Simulation summary

| crystal | symmetry | case | theory | remark | ΔE_sub [eV] |
|---|---|---|---|---|---|
| Ag2Cu | P4/nmm | Pt substituting for Ag (13-fold site), 1 in 16 | PET-OMAD-S (machine-learned potential) | - | -0.37 |
| Na2Pb2S3 | P-1 | In substituting for Pb, 1 in 10 | MS-B86bl | doubtful: it includes the strain energy of another functional's geometry | 0.70 |
| BaLaF5 (barium lanthanum fluoride) | C2/c | Y_Ba, 1 in every 6 substituted | r2SCAN+D3(BJ) | doubtful: it includes the strain energy of another functional's geometry | 2.77 |
| TiWN (titanium tungsten nitride) | I4_1md | P_N, 1 in every 10 substituted | GGA-PBEsol | - | 3.66 |
| Fe3Ni4Al intermetallic | C2/m | Cu_Al, 1 in every 4 substituted | r²SCAN | - | 1.13 |
| SrGa2Al6 intermetallic | P4/mmm | Ni_Al (site 2 of 3), 1 in every 24 substituted | HSE06 | doubtful | -0.67 |
| Zr3WN6 (zirconium tungsten nitride) | Cmc2_1 | substitutional vanadium on the W site, 1 in every 4 substituted | GGA-PBEsol | - | 0.19 |
| Ti4AuGa3 intermetallic | P4/mmm | Sn_Ga (site 2 of 2), 1 in every 12 substituted | GGA-PBEsol | - | 0.59 |